Computed values

| crystal | system | functional | remark | result |
|---|---|---|---|---|
| EtSH adsorbed on fluorinated anatase TiO2(001), with 4.7 terminal F per nm² | 0.78 intact molecules per nm² | RPBE-D3//r²SCAN+rVV10 | not checked against measurements; the real surface's reconstruction is left out | adsorption energy, defined as E(adsorbate/surface) − E(surface) − E(free adsorbate) -0.67 eV |
| gaseous Cl2 | name: chlorine | binary-encounter-Bethe (BEB) theory on G0W0 levels//ωB97X-D3(BJ) | not checked against measurements | energy of the electron-impact ionisation cross-section maximum 70 eV |
| bare diamond(100) with an (2×1) reconstruction of symmetric dimers | Hf atom (in C8H23HfN4; bonded to 4 N, and to C of the surface) of reacted Hf(NMe2)4 (split into C8H23HfN4 (on C) and H (on C)), surface coverage 0.99 nm⁻² | HSE06 ΔSCF on r²SCAN+rVV10 geometries | its lab check passed, but had no case like this; its calibration, in a metal, may not carry over; other products may be lower; less sure for a transition metal in a compound | Hf 4f7/2 core ionization energy (relative to the vacuum level of the surface with no adsorbate, calibrated using one experimental peak) 20.58 eV |
| free-standing (-111) slab of monoclinic (P21/c) ZrO2 with 6 cation layers | bare, 1 Sn_Zr per 44 Å² cell, dopants in the second cation layer | one-shot HSE06 on r²SCAN+rVV10 orbitals and geometries | not checked against measurements; the k-mesh can miss a band edge | vacuum level on the side nearer the dopants minus the valence band edge energy 7.59 eV; ionization energy at the surface far from the dopants 7.60 eV; electron affinity (EA) at the face closest to the dopants 2.69 eV; EEA at the face opposite the dopant side 2.69 eV; theoretical energy band gap (counting any surface states) 4.90 eV |